Relaxed structures from a DFT study of Hf(NEtMe)4 adsorbed on fluorinated β-Ga2O3(010), with 2.9 terminal F and 8.7 bridging F per nm²

They can include metastable forms and reference structures, such as a clean host or a free molecule. Learned potentials proposed many of the starting structures, and made any amorphous part.

A slab (C12F48Ga72H32HfN4O84), relaxed in r2SCAN+rVV10 with the first 72 atoms held:
253
Lattice="14.7104 0 0 -4.4115 14.0154 0 0 0 34" pbc="T T F"
F 13.488 1.44 5
F 4.675 3.244 5.003
F 2.211 6.112 5
F 8.108 7.915 5.003
F 5.643 10.784 5
F -3.169 12.587 5.003
F 7.36 0.002 5.186
F 10.793 4.674 5.186
F -0.485 9.345 5.186
F 9.076 2.338 5.371
F -2.201 7.009 5.371
F 1.232 11.681 5.371
Ga 7.438 1.64 6.223
Ga 10.717 3.036 6.223
Ga 10.871 6.312 6.223
Ga -0.56 7.708 6.223
Ga -0.407 10.984 6.223
Ga 2.873 12.38 6.223
O 5.654 1.234 6.608
F 10.861 1.157 6.645
F 0.913 1.261 6.573
Ga 13.829 2.127 6.566
Ga 4.328 2.552 6.566
F 2.534 3.415 6.571
O 12.501 3.443 6.608
F 7.294 3.521 6.646
F -0.417 5.828 6.645
F 4.346 5.933 6.573
O 9.086 5.906 6.608
Ga 2.551 6.799 6.566
Ga 7.761 7.224 6.566
O 1.223 8.115 6.608
F 5.967 8.087 6.571
F 10.727 8.192 6.646
F 3.016 10.5 6.645
O -2.191 10.578 6.608
F 7.779 10.605 6.573
Ga 5.984 11.471 6.566
Ga -3.517 11.896 6.566
O 4.656 12.787 6.608
F 9.4 12.759 6.571
F -0.55 12.864 6.646
O 8.216 1.153 7.832
O 9.938 3.523 7.832
O 11.649 5.825 7.832
O -1.339 8.194 7.832
O 0.372 10.496 7.832
O 2.094 12.866 7.832
Ga 9.756 0.036 7.893
O 3.457 1.29 7.922
O -0.012 3.388 7.92
Ga 8.399 4.641 7.893
Ga 13.189 4.707 7.893
O 6.89 5.962 7.922
O 3.421 8.059 7.92
Ga -2.879 9.313 7.893
Ga 1.912 9.379 7.893
O 10.323 10.633 7.922
O 6.854 12.731 7.92
Ga 0.554 13.985 7.893
Ga 1.768 0.598 8.054
O 13.315 1.168 8.084
O 4.841 3.509 8.086
Ga 1.677 4.079 8.053
Ga 5.201 5.27 8.054
O 2.037 5.84 8.084
O 8.274 8.181 8.086
Ga 5.11 8.751 8.053
Ga 8.634 9.941 8.054
O 5.47 10.512 8.084
O -3.004 12.853 8.086
Ga 8.543 13.423 8.053
Ga 7.364 1.836 9.332
Ga 10.797 2.841 9.302
Ga 10.775 6.508 9.301
Ga -0.474 7.516 9.317
Ga -0.47 11.175 9.328
Ga 2.939 12.185 9.323
O 10.541 1.03 9.371
O 7.59 3.654 9.39
O -0.707 5.699 9.371
O 11.04 8.32 9.376
O 2.708 10.37 9.38
O -0.236 12.992 9.385
O 5.619 1.168 9.48
Ga -0.688 2.192 9.549
O 12.53 3.525 9.454
O 9.046 5.822 9.469
O 1.267 8.182 9.477
O -2.208 10.494 9.467
O 4.674 12.87 9.464
O 0.949 1.195 9.582
Ga 4.135 2.512 9.573
O 2.473 3.476 9.598
O 4.414 5.858 9.626
Ga 2.765 6.842 9.575
Ga 7.57 7.152 9.562
O 5.932 8.146 9.575
O 7.824 10.542 9.584
Ga 6.175 11.529 9.553
Ga -3.705 11.828 9.553
O 9.358 12.816 9.579
O 10.013 3.537 10.822
O 11.575 5.836 10.826
Ga 9.733 0.147 10.877
O 8.108 1.181 10.898
Ga 8.364 4.522 10.935
Ga -1.509 4.819 10.877
O -1.226 8.194 10.867
Ga -2.865 9.198 10.884
Ga 1.942 9.473 10.904
O 0.299 10.489 10.867
O 2.182 12.889 10.861
Ga 0.544 13.89 10.902
O 3.453 1.195 10.989
O 13.204 1.3 11.045
O -0.024 3.476 10.983
O 6.881 5.868 11.028
O 3.439 8.142 10.999
O 10.338 10.528 10.973
O 6.841 12.824 10.962
Ga 1.72 0.511 11.116
O 4.855 3.397 11.116
O 2.035 5.956 11.106
O 8.372 8.031 11.066
Ga 5.166 8.83 11.108
Ga 8.597 9.845 11.115
O 5.387 10.648 11.065
O -2.917 12.708 11.071
Ga 8.575 13.498 11.108
Ga 1.715 4.154 11.157
Ga 5.132 5.207 11.236
O 10.5 1.131 12.33
Ga 10.832 2.89 12.31
Ga 10.753 6.465 12.329
Ga 7.311 1.834 12.443
O -0.808 5.824 12.376
Ga -0.4 7.578 12.394
O 11.152 8.208 12.383
O 2.639 10.516 12.375
Ga -0.497 11.105 12.399
Ga 2.99 12.279 12.391
O -0.135 12.865 12.4
Ga 13.988 2.262 12.526
O 7.748 3.571 12.476
O 12.485 3.63 12.457
O 9.106 5.739 12.505
O 1.274 8.295 12.531
O -2.187 10.41 12.523
Ga 6.199 11.66 12.521
Ga 10.974 11.711 12.528
O 4.683 12.961 12.502
O 0.817 1.135 12.594
O 5.632 1.096 12.561
Ga 4.047 2.39 12.586
Ga 2.803 6.933 12.63
Ga 7.568 7.029 12.566
O 6.052 8.193 12.592
O 7.742 10.556 12.586
O 9.427 12.82 12.593
O 2.469 3.465 12.695
O 4.378 5.855 12.821
F 1.647 5.858 13.745
F 8.684 8.212 13.741
O 3.381 1.083 13.827
F 12.889 1.165 13.779
F 5.045 3.518 13.795
F 11.552 5.757 13.83
O 10.313 10.466 13.828
F 5.09 10.583 13.817
F -2.617 12.777 13.825
O 6.859 12.896 13.85
Ga 9.962 0.205 13.852
F 8.183 1.033 13.864
F 10.021 3.422 13.851
O -0.153 3.486 13.86
Ga -1.41 4.852 13.85
O 6.994 5.798 13.936
F -1.259 8.241 13.871
O 3.475 8.255 13.866
Ga 11.692 9.195 13.876
Ga 2.125 9.546 13.886
F 0.33 10.435 13.893
F 2.158 12.922 13.884
Ga 0.384 13.873 13.893
Ga 8.415 4.563 14.056
Ga 1.599 0.61 14.188
Ga 5.263 8.737 14.167
Ga 8.53 10.088 14.193
Ga 8.643 13.296 14.206
Ga 1.567 3.87 14.281
Ga 5.261 5.383 14.465
F 6.958 9.466 15.068
F 10.224 13.893 15.065
F 7.417 3.316 15.168
F 1.473 2.065 15.285
F 5.46 7.282 15.26
F 8.591 11.685 15.27
F 10.282 0.895 15.442
F -1.205 5.422 15.493
H 10.271 6.809 15.496
F 11.509 8.694 15.542
F 2.413 10.195 15.486
F 0.246 13.418 15.575
F 2.332 4.461 15.728
H 8.539 7.107 15.745
H 11.134 4.536 15.761
H 5.519 2.632 15.884
N 9.097 5.081 15.898
H 3.813 3.062 16.078
H 10.047 3.214 16.138
C 9.393 6.516 16.07
H 3.087 6.69 16.105
H 7.211 0.788 16.245
N 5.164 4.718 16.334
C 4.82 3.25 16.437
C 10.262 4.26 16.358
Hf 7.315 4.41 17.047
C 3.578 6.707 17.078
H 9.591 6.749 17.116
H 6.618 7.274 17.121
H 4.227 7.574 17.137
H 3.804 13.621 17.082
C 7.558 0.466 17.228
H 9.166 1.868 17.289
C 4.276 5.395 17.382
H 4.848 2.962 17.489
H 3.496 4.671 17.603
H 6.693 0.128 17.799
C 10.635 4.42 17.825
H 2.79 6.825 17.824
C 8.319 1.592 17.917
H 11.435 3.711 18.047
H 11.014 5.416 18.046
N 7.501 2.779 18.18
C 6.977 7.208 18.15
H 7.801 7.923 18.249
H 4.886 5.507 18.283
H 9.803 4.199 18.501
N 7.372 5.847 18.48
H 6.159 7.548 18.803
H 8.74 1.242 18.87
H 5.888 1.759 19.117
C 6.581 2.591 19.29
H 5.981 3.491 19.46
H 9.731 6.498 19.754
C 7.714 5.709 19.893
H 8.002 4.672 20.075
H 7.127 2.386 20.22
H 8.551 7.676 20.342
C 8.838 6.625 20.368
H 6.817 5.905 20.504
H 9.099 6.382 21.4

A slab (C12F48Ga72H32HfN4O84), relaxed in r2SCAN+rVV10 with the first 72 atoms held:
253
Lattice="14.7104 0 0 -4.4115 14.0154 0 0 0 34" pbc="T T F"
F 13.488 1.44 5
F 4.675 3.244 5.003
F 2.211 6.112 5
F 8.108 7.915 5.003
F 5.643 10.784 5
F -3.169 12.587 5.003
F 7.36 0.002 5.186
F 10.793 4.674 5.186
F -0.485 9.345 5.186
F 9.076 2.338 5.371
F -2.201 7.009 5.371
F 1.232 11.681 5.371
Ga 7.438 1.64 6.223
Ga 10.717 3.036 6.223
Ga 10.871 6.312 6.223
Ga -0.56 7.708 6.223
Ga -0.407 10.984 6.223
Ga 2.873 12.38 6.223
O 5.654 1.234 6.608
F 10.861 1.157 6.645
F 0.913 1.261 6.573
Ga 13.829 2.127 6.566
Ga 4.328 2.552 6.566
F 2.534 3.415 6.571
O 12.501 3.443 6.608
F 7.294 3.521 6.646
F -0.417 5.828 6.645
F 4.346 5.933 6.573
O 9.086 5.906 6.608
Ga 2.551 6.799 6.566
Ga 7.761 7.224 6.566
O 1.223 8.115 6.608
F 5.967 8.087 6.571
F 10.727 8.192 6.646
F 3.016 10.5 6.645
O -2.191 10.578 6.608
F 7.779 10.605 6.573
Ga 5.984 11.471 6.566
Ga -3.517 11.896 6.566
O 4.656 12.787 6.608
F 9.4 12.759 6.571
F -0.55 12.864 6.646
O 8.216 1.153 7.832
O 9.938 3.523 7.832
O 11.649 5.825 7.832
O -1.339 8.194 7.832
O 0.372 10.496 7.832
O 2.094 12.866 7.832
Ga 9.756 0.036 7.893
O 3.457 1.29 7.922
O -0.012 3.388 7.92
Ga 8.399 4.641 7.893
Ga 13.189 4.707 7.893
O 6.89 5.962 7.922
O 3.421 8.059 7.92
Ga -2.879 9.313 7.893
Ga 1.912 9.379 7.893
O 10.323 10.633 7.922
O 6.854 12.731 7.92
Ga 0.554 13.985 7.893
Ga 1.768 0.598 8.054
O 13.315 1.168 8.084
O 4.841 3.509 8.086
Ga 1.677 4.079 8.053
Ga 5.201 5.27 8.054
O 2.037 5.84 8.084
O 8.274 8.181 8.086
Ga 5.11 8.751 8.053
Ga 8.634 9.941 8.054
O 5.47 10.512 8.084
O -3.004 12.853 8.086
Ga 8.543 13.423 8.053
Ga 7.376 1.832 9.329
Ga 10.784 2.84 9.323
Ga 10.798 6.505 9.334
Ga -0.483 7.514 9.306
Ga -0.503 11.18 9.3
Ga 2.96 12.186 9.317
O 10.552 1.024 9.381
O 7.609 3.648 9.386
O -0.738 5.702 9.376
O 11.027 8.323 9.385
O 2.729 10.369 9.371
O -0.236 12.992 9.373
O 5.637 1.152 9.467
O 12.518 3.527 9.466
O 9.053 5.838 9.48
O 1.252 8.195 9.455
O -2.23 10.492 9.466
O 4.7 12.853 9.477
O 0.959 1.204 9.582
Ga 14.018 2.188 9.552
Ga 4.141 2.488 9.556
O 2.494 3.476 9.582
O 4.378 5.866 9.584
Ga 2.74 6.86 9.553
Ga 7.57 7.183 9.572
O 5.904 8.143 9.594
O 7.847 10.527 9.626
Ga 6.199 11.514 9.577
Ga -3.714 11.821 9.554
O 9.361 12.819 9.575
O -1.26 8.202 10.833
O 0.297 10.499 10.821
Ga 9.784 0.123 10.905
O 8.143 1.147 10.869
O 10.025 3.541 10.86
Ga 8.388 4.545 10.904
Ga 13.168 4.821 10.885
O 11.54 5.85 10.901
Ga 11.799 9.194 10.927
Ga 1.921 9.489 10.876
O 2.209 12.868 10.866
Ga 0.572 13.872 10.878
O 3.475 1.186 10.976
O -0.027 3.483 10.962
O 6.883 5.863 10.986
O 3.4 8.15 10.99
O 10.315 10.544 11.013
O -2.907 12.707 11.05
O 6.87 12.808 11.002
Ga 1.734 0.504 11.109
O 13.234 1.302 11.064
O 4.932 3.366 11.075
Ga 1.708 4.153 11.113
Ga 5.147 5.186 11.121
O 1.921 5.973 11.054
O 8.29 8.067 11.114
Ga 5.142 8.826 11.145
O 5.469 10.626 11.108
Ga 8.594 13.501 11.11
Ga 8.568 9.878 11.238
Ga -0.458 7.559 12.333
Ga -0.505 11.124 12.334
O 10.487 1.161 12.374
Ga 7.345 1.763 12.401
Ga 10.828 2.926 12.387
O 7.716 3.523 12.414
O -0.798 5.8 12.362
Ga 10.743 6.522 12.442
O 2.6 10.503 12.375
Ga 3.027 12.252 12.398
O -0.124 12.871 12.365
O 5.656 1.065 12.525
Ga -0.664 2.304 12.521
Ga 4.115 2.366 12.534
O 12.522 3.603 12.508
Ga 2.704 6.942 12.538
O 1.2 8.297 12.481
O 11.173 8.259 12.459
O -2.16 10.415 12.495
Ga 11.005 11.713 12.54
O 4.703 12.962 12.533
O 0.886 1.211 12.583
O 2.57 3.476 12.595
O 4.24 5.811 12.599
O 9.065 5.771 12.554
Ga 7.469 7.056 12.574
Ga 6.238 11.589 12.64
O 9.478 12.862 12.593
O 5.894 8.124 12.671
O 7.815 10.506 12.834
F 5.046 10.521 13.734
F -2.58 12.893 13.704
O 3.459 1.123 13.845
F 12.945 1.215 13.822
F 5.227 3.438 13.835
O 0.003 3.546 13.829
O 6.805 5.748 13.82
F 1.605 5.839 13.798
F 8.452 8.162 13.81
Ga 9.968 0.194 13.884
F 8.173 1.095 13.895
F 10.002 3.563 13.882
Ga 8.246 4.549 13.893
Ga -1.35 4.835 13.861
F 11.594 5.71 13.865
F -1.297 8.095 13.869
O 3.288 8.169 13.876
Ga 2.029 9.535 13.864
F 0.263 10.416 13.854
O 10.435 10.493 13.898
F 2.169 12.931 13.876
O 6.898 12.912 13.87
Ga 0.397 13.842 13.867
Ga -2.842 9.274 14.05
Ga 1.668 0.742 14.192
Ga 1.778 3.95 14.203
Ga 5.026 5.293 14.193
Ga 8.691 13.379 14.178
Ga 5.024 8.55 14.267
Ga 8.741 10.005 14.462
F 0.109 0.095 15.067
F 3.36 4.558 15.07
F 10.789 8.042 15.07
F 1.726 2.341 15.27
F 4.914 6.76 15.29
F 8.838 11.945 15.304
H 0.342 8.104 15.439
F 10.25 0.855 15.48
F -1.127 5.353 15.527
F 2.322 10.195 15.46
H -1.685 11.86 15.517
F 0.111 13.194 15.473
F 8.212 4.231 15.615
F 6.019 9.122 15.584
H 8.77 7.333 15.805
N -2.196 9.838 15.928
H -3.405 11.606 15.854
C -2.394 11.299 16.124
H -0.153 10.35 16.158
N 8.753 9.39 16.349
H 10.233 5.915 16.41
H -0.957 7.406 16.376
C -0.221 8.208 16.367
C -0.838 9.583 16.527
H 7.273 7.838 16.574
C 8.351 7.972 16.572
H 7.056 10.629 16.715
H 11.678 5.132 16.993
Hf 10.857 8.878 17.061
H 0.484 8.043 17.183
C 7.954 10.319 17.246
H -2.194 11.559 17.165
C 10.843 5.771 17.303
H 8.557 11.206 17.404
H 8.715 7.63 17.556
H -0.96 9.793 17.599
N 11.393 7.065 17.72
H 10.409 11.906 17.906
H 9.608 4.143 17.969
H -1.463 6.22 18.244
C 10.016 5.071 18.372
H 6.806 8.942 18.489
C 7.541 9.74 18.587
H 9.178 5.693 18.696
C 12.501 6.912 18.652
H -1.71 7.868 18.83
N 10.859 10.021 18.759
C 10.61 11.451 18.875
H 8.392 9.374 19.165
H 7.072 10.542 19.16
H 10.616 4.827 19.251
H -3.249 11.986 19.311
H 9.739 11.637 19.519
H 12.177 6.529 19.628
H 10.948 8.344 20.009
C 10.989 9.431 20.097
H -1.564 9.617 20.253
H 10.113 9.723 20.696
C -2.455 9.834 20.846
H -2.444 10.896 21.092
H -2.381 9.278 21.783

A slab (C12F48Ga72H32HfN4O84), relaxed in r2SCAN+rVV10 with the first 72 atoms held:
253
Lattice="14.7104 0 0 -4.4115 14.0154 0 0 0 34" pbc="T T F"
F 13.488 1.44 5
F 4.675 3.244 5.003
F 2.211 6.112 5
F 8.108 7.915 5.003
F 5.643 10.784 5
F -3.169 12.587 5.003
F 7.36 0.002 5.186
F 10.793 4.674 5.186
F -0.485 9.345 5.186
F 9.076 2.338 5.371
F -2.201 7.009 5.371
F 1.232 11.681 5.371
Ga 7.438 1.64 6.223
Ga 10.717 3.036 6.223
Ga 10.871 6.312 6.223
Ga -0.56 7.708 6.223
Ga -0.407 10.984 6.223
Ga 2.873 12.38 6.223
O 5.654 1.234 6.608
F 10.861 1.157 6.645
F 0.913 1.261 6.573
Ga 13.829 2.127 6.566
Ga 4.328 2.552 6.566
F 2.534 3.415 6.571
O 12.501 3.443 6.608
F 7.294 3.521 6.646
F -0.417 5.828 6.645
F 4.346 5.933 6.573
O 9.086 5.906 6.608
Ga 2.551 6.799 6.566
Ga 7.761 7.224 6.566
O 1.223 8.115 6.608
F 5.967 8.087 6.571
F 10.727 8.192 6.646
F 3.016 10.5 6.645
O -2.191 10.578 6.608
F 7.779 10.605 6.573
Ga 5.984 11.471 6.566
Ga -3.517 11.896 6.566
O 4.656 12.787 6.608
F 9.4 12.759 6.571
F -0.55 12.864 6.646
O 8.216 1.153 7.832
O 9.938 3.523 7.832
O 11.649 5.825 7.832
O -1.339 8.194 7.832
O 0.372 10.496 7.832
O 2.094 12.866 7.832
Ga 9.756 0.036 7.893
O 3.457 1.29 7.922
O -0.012 3.388 7.92
Ga 8.399 4.641 7.893
Ga 13.189 4.707 7.893
O 6.89 5.962 7.922
O 3.421 8.059 7.92
Ga -2.879 9.313 7.893
Ga 1.912 9.379 7.893
O 10.323 10.633 7.922
O 6.854 12.731 7.92
Ga 0.554 13.985 7.893
Ga 1.768 0.598 8.054
O 13.315 1.168 8.084
O 4.841 3.509 8.086
Ga 1.677 4.079 8.053
Ga 5.201 5.27 8.054
O 2.037 5.84 8.084
O 8.274 8.181 8.086
Ga 5.11 8.751 8.053
Ga 8.634 9.941 8.054
O 5.47 10.512 8.084
O -3.004 12.853 8.086
Ga 8.543 13.423 8.053
Ga 7.37 1.837 9.322
Ga 10.783 2.847 9.327
Ga 10.784 6.503 9.316
Ga -0.46 7.511 9.299
Ga -0.477 11.174 9.309
Ga 2.941 12.185 9.337
O 10.544 1.032 9.382
O 7.602 3.652 9.38
O -0.723 5.698 9.375
O 11.02 8.32 9.369
O 2.711 10.367 9.397
O -0.228 12.987 9.373
O 5.635 1.15 9.468
O 12.522 3.524 9.469
O 9.044 5.837 9.475
O 1.268 8.196 9.475
O -2.213 10.495 9.455
Ga -3.71 11.831 9.549
O 4.683 12.86 9.473
O 0.953 1.204 9.582
Ga 14.015 2.187 9.556
Ga 4.134 2.493 9.556
O 2.486 3.481 9.586
O 4.38 5.875 9.579
Ga 2.74 6.865 9.571
Ga 7.539 7.171 9.572
O 5.896 8.168 9.629
O 7.824 10.556 9.574
Ga 6.162 11.515 9.569
O 9.359 12.826 9.585
O -1.253 8.185 10.827
O 0.296 10.482 10.838
Ga 9.761 0.137 10.898
O 8.123 1.135 10.862
O 10.014 3.532 10.865
Ga 8.37 4.55 10.904
Ga 13.185 4.819 10.884
O 11.547 5.82 10.859
Ga -2.881 9.2 10.869
O 2.197 12.835 10.907
Ga 0.573 13.873 10.879
O 3.469 1.197 10.965
O -0.026 3.487 10.979
O 6.871 5.88 11
O 3.431 8.153 11.043
Ga 1.951 9.499 10.951
O 10.34 10.54 10.967
O 6.843 12.833 10.98
Ga 1.735 0.522 11.113
O 13.228 1.305 11.074
O 4.921 3.374 11.072
Ga 1.714 4.177 11.12
Ga 5.144 5.192 11.117
O 1.951 5.989 11.082
O 8.282 8.06 11.098
Ga 8.602 9.861 11.097
O 5.414 10.634 11.101
O -2.901 12.72 11.051
Ga 8.581 13.501 11.122
Ga 5.18 8.817 11.246
Ga -0.429 7.554 12.33
Ga -0.537 11.135 12.319
O -0.199 12.895 12.332
O 10.449 1.157 12.397
Ga 7.321 1.743 12.395
Ga 10.81 2.917 12.396
O 7.675 3.506 12.377
O -0.838 5.812 12.389
Ga 10.719 6.438 12.382
O 11.12 8.192 12.351
O 5.628 1.061 12.515
Ga -0.67 2.296 12.538
Ga 4.11 2.362 12.53
O 12.501 3.604 12.53
O 9.046 5.725 12.516
O 1.219 8.277 12.528
O -2.197 10.403 12.473
O 2.576 10.443 12.5
Ga -3.695 11.746 12.523
Ga 2.997 12.185 12.452
O 0.874 1.183 12.603
O 2.565 3.457 12.59
O 4.275 5.832 12.613
Ga 2.764 6.999 12.595
Ga 7.512 7.101 12.629
O 7.819 10.59 12.577
Ga 6.227 11.63 12.569
O 4.67 12.942 12.552
O 9.483 12.87 12.603
O 5.945 8.192 12.832
F 1.632 5.799 13.744
F 8.759 8.154 13.733
O 3.438 1.119 13.849
F 12.931 1.208 13.828
O -0.001 3.547 13.831
F 5.223 3.456 13.826
F -1.27 8.291 13.795
Ga 11.677 9.158 13.839
O 10.398 10.506 13.847
F 0.317 10.63 13.838
F 5.171 10.55 13.791
F -2.589 12.835 13.795
O 6.913 12.92 13.828
Ga 9.93 0.155 13.889
F 8.155 1.097 13.887
F 9.99 3.591 13.893
Ga 8.202 4.48 13.881
Ga -1.379 4.819 13.879
O 6.867 5.78 13.859
F 11.576 5.79 13.867
F 2.125 12.97 13.885
Ga 0.346 13.818 13.855
O 3.349 8.208 13.994
Ga 1.917 9.454 14.079
Ga 1.653 0.699 14.211
Ga 1.783 3.919 14.201
Ga 5.078 5.304 14.185
Ga 8.647 10.123 14.165
Ga 8.694 13.358 14.206
Ga 5.109 8.713 14.518
F 0.053 0.048 15.075
F 3.341 4.548 15.079
F 7.234 9.546 15.068
F 1.69 2.299 15.275
F 4.976 6.713 15.333
F 2.949 10.625 15.274
F 8.745 11.819 15.269
H -0.193 7.35 15.409
F 7.906 3.837 15.482
F 11.482 8.586 15.485
F 0.029 13.15 15.454
F 10.105 0.643 15.559
F -1.218 5.291 15.556
H 1.508 6.915 15.641
H -0.899 9.616 15.665
N 1.099 8.97 15.876
H 5.246 11.283 15.922
C 0.703 7.553 15.99
H 0.217 10.876 16.143
H 7.337 7.42 16.303
C -0.046 9.833 16.309
N 5.033 9.219 16.459
C 5.526 10.611 16.727
H 1.779 12.109 16.692
H 3.291 6.492 16.846
H 6.607 10.631 16.834
H 0.481 7.287 17.023
Hf 2.88 9.495 17.11
C 7.169 7.943 17.245
H 7.832 8.804 17.29
C 5.703 8.296 17.442
H 5.139 7.372 17.468
H 5.083 10.982 17.655
C -0.496 9.638 17.75
C 1.921 12.214 17.766
H 2.048 5.886 17.943
C 2.95 6.512 17.881
H -0.889 8.639 17.932
H -1.304 10.344 17.947
H 2.505 13.129 17.921
H 7.449 7.263 18.053
H 0.93 12.359 18.216
N 2.679 7.872 18.325
N 2.619 11.063 18.343
H 5.585 8.77 18.423
H 3.726 6.029 18.486
H 0.303 9.844 18.468
H 0.98 7.416 19.471
C 1.974 7.871 19.607
H 5.037 10.898 19.848
C 2.908 11.291 19.756
H 1.798 8.904 19.914
H 3.092 12.363 19.899
H 4.036 9.456 20.049
C 4.109 10.52 20.279
H 2.019 11.059 20.364
H 2.719 6.053 20.552
C 2.695 7.128 20.729
H 3.724 7.474 20.843
H 4.18 10.622 21.363
H 2.174 7.293 21.674

The free adsorbate (C12H32HfN4), relaxed in r2SCAN+rVV10:
49
C12H32HfN4
Hf -0.234 -0.087 0.042
C 1.669 1.052 3.492
C 0.233 0.947 2.984
N 0.082 1.224 1.568
C 0.221 2.628 1.231
H 2.31 0.345 2.962
H 2.076 2.054 3.346
H 1.719 0.827 4.56
H -0.408 1.629 3.566
H -0.133 -0.066 3.179
H 1.212 3.038 1.473
H 0.072 2.779 0.155
H -0.527 3.244 1.752
C 0.629 -4.029 -0.496
C 0.964 -2.962 0.543
N -0.091 -1.988 0.753
C -1.22 -2.506 1.504
H 0.441 -3.563 -1.465
H -0.257 -4.6 -0.214
H 1.455 -4.734 -0.608
H 1.215 -3.448 1.499
H 1.868 -2.433 0.22
H -1.73 -3.339 1
H -1.971 -1.721 1.653
H -0.914 -2.858 2.5
C -3.167 2.257 -1.742
C -2.968 1.374 -0.512
N -2.085 0.243 -0.732
C -2.659 -0.788 -1.577
H -3.631 1.706 -2.562
H -2.207 2.641 -2.092
H -3.813 3.105 -1.507
H -2.552 1.981 0.299
H -3.951 1.017 -0.16
H -1.991 -1.656 -1.623
H -2.823 -0.456 -2.611
H -3.625 -1.141 -1.186
C 3.27 1.505 -1.165
C 2.541 0.176 -0.984
N 1.154 0.179 -1.422
C 0.987 0.367 -2.846
H 4.284 1.445 -0.763
H 2.739 2.304 -0.645
H 3.348 1.777 -2.219
H 2.568 -0.089 0.083
H 3.098 -0.619 -1.507
H 1.577 -0.365 -3.419
H 1.288 1.366 -3.187
H -0.063 0.237 -3.118
